Calculated properties

r2SCAN gives intermetallic Ca2AgIn (No. 225) a volume per atom of 27 Å³ per atom.